When CdZnSSe in #8 is calculated with PBE, the me* is 0.11 m0.